{"formula": "K2S2O7 (potassium pyrosulfate)", "sg": "C2/c", "case": "(310) face", "xc": "DFT-r2SCAN", "remark": "perhaps lowered by a distortion", "γ_surf [J/m²]": 0.24}